{"compound": "rocksalt MgO with 1 B_Mg and 1 N_O per 16 f.u.", "system": "most stable arrangement identified, unstressed, Cm (No. 8), pseudo-cubic frame a ≤ b ≤ c, mechanically clamped monodomain at 0 K", "method": "r2SCAN+rVV10 with PBEsol's Born charges and ε∞", "remark": "this method missed its lab check; r2SCAN+rVV10 misses the rise in permittivity seen in real (Be,Mg)O films", "lowest principal static k-value": 9.39, "intermediate principal static dielectric constant": 9.85, "highest principal value of the static permittivity tensor": 10.3}
{"compound": "amorphous phase of In-Ga-Zn-O with 1:3:6 cation stoichiometry", "system": "Zn atom (bonded to 4 O; 3.61 Å from the defect) at an O vacancy with one H 2.4 Å away (charge -1; as H on metal; the missing O was bonded to 2 In, 1 Ga and 1 Zn; the metals nearest to the vacant site are In at 1.7 Å, Ga at 1.9 Å, Zn at 2.3 Å, In at 2.6 Å and Zn at 3.4 Å)", "method": "HSE06 on r2SCAN geometries", "remark": "such values missed their lab check; a learned potential made the glass; it may ionize in a larger cell; metals trap two of the electrons, and in HSE06 such forms are almost never as stable as charge +1", "⁶⁷Zn quadrupolar coupling constant C_Q [MHz]": -27.5}
{"compound": "single Al adatom at an W-substituted B-type step of Al(111), with every second edge atom replaced by W", "method": "r2SCAN+rVV10", "remark": "this method missed its lab check on barriers; the added element's arrangement is assumed", "activation energy for adatom hopping on the upper terrace [eV]": 0.007, "diffusion barrier for hopping along the lower step edge [eV]": 0.976, "descent saddle-point energy for the hop mechanism, relative to the upper-edge adsorption site [eV]": 0.097, "ES barrier for descent by hopping, E_saddle(step) − E_saddle(terrace) [eV]": -0.428}
{"compound": "Si(100)-(2×1):H,OH with one of each on every dimer and all OH along the same edge of the row", "system": "F atom (in F2Si; bonded to Si; one of 2 alike) of reacted SiF2 (turned into F2HOSi (with OH from the slab, on Si)), θ = 0.85 nm⁻²", "method": "PBEsol ΔSCF on r2SCAN+rVV10 geometries", "remark": "not checked against measurements; the surface is metastable, as it has a lower form; other products may be lower", "F 1s XPS chemical shift referenced to the F atom bonded to Si in the free SiF2 molecule [eV]": -2.55}
{"compound": "Ni2Al3", "space_group": "P-3m1", "system": "Hf replacing Ni (Hf_{Ni})", "method": "PBEsol on r2SCAN geometries", "remark": "not checked against measurements; may not be converged with the cell's size", "solution energy of Hf relative to bulk Hf and bulk Ni [eV]": 3.95}
{"compound": "gas-phase ligand exchange Cu(P(CH3)3)(acac) + BH3 → CuH(P(CH3)3) + BH2OC(CH3)(CHC(CH3)(O))", "system": "acac: acetylacetonate", "method": "PBE0-D3(BJ)//ωB97X-D3(BJ)", "remark": "not checked against measurements", "H(products) − H(reactants) at 298 K [kJ/mol]": -62.3}
{"compound": "rutile SnO2", "space_group": "P42/mnm", "system": "Fe interstitial defect (Fe_{i}), 1 × 10^20 defects per cm^3, each with charge +2 and 4 unpaired electrons, no scattering by free carriers, mean over crystal directions", "method": "HSE06 (partly with r2SCAN force constants) + T-matrix and Boltzmann transport", "remark": "the same calculation in r2SCAN missed its lab check on dopants that give free carriers; the defect's scattering is probably a little low; leaves out scattering by the defect's spin or reorientation", "κL (300 K, boundary MFP 20 nm) [W/(m K)]": 9.41, "κL (300 K, boundary MFP 100 nm) [W/(m K)]": 15.8, "κL (300 K, boundary MFP 1000 nm) [W/(m K)]": 24.0}
{"compound": "diamond (C)", "system": "pair made of a H interstitial defect and a substitutional B atom (H_{i}–B_{C}), spin state with total moment 0 μB for defect charge 0 and 1 μB for defect charge -1", "method": "DFT-r2SCAN", "remark": "the pair isn't bound at some charges; one vibration describes it poorly; from an extrapolated curve; such values missed their lab check", "S (q = -1, from the q = 0 geometry)": 20}
{"compound": "Mo2N", "space_group": "I41/amd", "system": "Na interstitial defect (Na_{i})", "method": "DFT-r2SCAN", "Bader charge on Na [e]": 0.73, "local magnetic moment on Na [Bohr magnetons]": 0, "relaxation volume [Å^3]": 19.3, "nearest Na–N separation [angstrom]": 2.31, "nearest Na–Mo separation [angstrom]": 2.31}
{"compound": "4H-SiC", "space_group": "P63mc", "system": "pair made of a F interstitial defect and Be replacing Si (F_{i}–Be_{Si}), 4H polytype, charge 0, spin 1/2, on the hexagonal site of Si, about Cs symmetry, nucleus: Be with 1 F at 1.52 Å and 2 C at 1.71 Å, part of the defect, 2.46 Å from the atom with the most spin", "method": "PBEsol on HSE06 geometries", "A_iso(⁹Be) [MHz]": -0.20, "⁹Be dipolar HFC constant A_dip (A∥ = A_iso + 2A_dip) [MHz]": -1.01, "⁹Be nuclear quadrupolar coupling constant CQ [MHz]": -2.23, "spin-up minus spin-down electron count in the atom's Voronoi cell [electrons]": 0.037}
{"compound": "atomic N adsorbed on Ru(0001) precovered with 2.0 CH2CHCHCH2 per nm²", "system": "1.02 nm² cell", "method": "rev-vdW-DF2", "net Bader charge of the adsorbate [e]": -0.90, "ΔΦ (after minus before adsorption) [eV]": 0.09, "maximum harmonic vibrational wavenumber of the adsorbate [cm^-1]": 537}
{"compound": "gas-phase abstraction Rh(EtCp)(chd) + Br → Rh(cyclo[C(CH2CH2)CHCHCHCH])(chd) + HBr", "system": "chd: 1,3-cyclohexadiene", "method": "PW6B95-D3(BJ)//ωB97X-D3(BJ)", "remark": "the same calculation in ωB97M-V missed its lab check on transition metals' reaction enthalpies", "H(products) − H(reactants) at 298 K [kJ/mol]": 57.3}
{"compound": "fluorinated monoclinic HfO2(-111), with 18.3 F per nm²", "system": "ligand transfer F* + SiBr4 → Br* + SiFBr3, which hands Br to a top Hf atom (originally bonded to 5 F and 3 O), 1.31 nm² cell", "method": "rev-vdW-DF2//r2SCAN+rVV10", "remark": "not checked against measurements; the product has a lower form; the starting site has a lower form; the surface is metastable, as it has a lower form", "reaction energy at infinite separation of both reactants and products [eV]": 1.14, "product desorption energy [eV]": 0.71}
{"compound": "buckled-dimer Si0.5Ge0.5(100)p(2×2) surface without adsorbates", "system": "Al atom (in CH3AlCl; bonded to C and Cl, and to Ge of the surface) of reacted AlMe2Cl (split into CH3AlCl (on Ge and Si) and CH3 (on Si)), θ = 0.82 nm⁻²", "method": "HSE06 ΔSCF on r2SCAN+rVV10 geometries", "remark": "its lab check passed, but had no case like this; one random arrangement of the alloy; its calibration, in a metal, may not carry over; other products may be lower", "Al 2p3/2 binding energy (referenced to the vacuum level of the adsorbate-free surface, calibrated to one measured line) [eV]": 79.25}
{"compound": "bixbyite Y2O3", "system": "pair made of Si replacing Y and N replacing O (Si_{Y}–N_{O}), charge +3, C1 symmetry, local vibrational mode: the 2nd highest of 5", "method": "DFT-r2SCAN", "remark": "its lab check passed, but had no case like this", "²⁸Si→³⁰Si isotope shift of the harmonic frequency for the defect's Si atom [cm^-1]": -13.7, "Δω_harm (¹⁶O → ¹⁸O at an O site 1.64 Å from the defect Si) [cm^-1]": -15.0}
{"compound": "HfZrO4", "space_group": "Pc", "system": "pair made of Ti replacing Hf and C replacing O (Ti_{Hf}–C_{O}), polar orthorhombic phase, alternating Hf/Zr (001) layers, charge state +1, S = 1/2, O site coordinated by 2 Hf and 1 Zr (average distance 2.11 Å), approximately C1 symmetry", "method": "PBEsol on HSE06 geometries", "remark": "this charge is never the stable one", "total spin-up minus spin-down population of the C atoms [electrons]": 0.54, "total spin-up minus spin-down population of the Hf atoms [electrons]": 0.07, "total spin-up minus spin-down population of the O atoms [electrons]": 0.30, "total spin-up minus spin-down population of the Ti atoms [electrons]": -0.02, "total spin-up minus spin-down population of the Zr atoms [electrons]": 0.11}